DFT results

According to PBE, AgFe3B2 (P6422) has an atomic volume of 10.6 Å3/atom.